Crystal; Space group; System; Method; Magnetic moment [μ_B/atom]
BaCr2O5; Pmmn; +4.5% uniaxial strain along [001]; HISS; 0.00